Simulation summary

monoclinic GaNbO4 in #12, +4.5% biaxial strain in the (010) plane by hybrid DFT (HSE06) => lowest optical phonon at the zone centre (negative if imaginary) 97.42 cm⁻¹
rhombohedral Ti2GeC in #160 by PET-OMat-S (machine-learned potential) => lowest optical phonon at the zone centre (negative if imaginary) 127.7 cm⁻¹
Ga4NPAs2 in Pm by GFN1-xTB (tight binding) => lowest optical phonon at the zone centre (negative if imaginary) 52.22 cm⁻¹
pyrophyllite dehydroxylate (Al2Si4O11), +0.75% biaxial strain in the (001) plane by r2SCAN+D3(BJ) => lowest optical phonon at the zone centre (negative if imaginary) 93.45 cm⁻¹
In2AlAs2Sb in I-4m2 by DFT (PBEsol) => lowest optical phonon at the zone centre (negative if imaginary) 38.72 cm⁻¹, mean lattice thermal conductivity at 300 K 8.826 W/(m K), lattice thermal conductivity across the c axis at 300 K 10.35 W/(m K), mean lattice thermal conductivity at 300 K with a single isotope of each element 8.847 W/(m K)
orthorhombic CsRb3TeHI in #44 by DFT (PBEsol) => lowest optical phonon at the zone centre (negative if imaginary) 30.88 cm⁻¹, mean electronic relative permittivity 3.574, long-wavelength refractive index (mean over directions) 1.891
monoclinic Ba2CN2Br2 in #12, -1.5% biaxial strain in the (001) plane, other dimensions held by DFT (r2SCAN) => lowest optical phonon at the zone centre (negative if imaginary) 61.37 cm⁻¹, mean electronic relative permittivity 3.238, long-wavelength refractive index (mean over directions) 1.800
cubic V2MoRh in #225 by hybrid DFT (HSE06) => lowest optical phonon at the zone centre (negative if imaginary) 128.3 cm⁻¹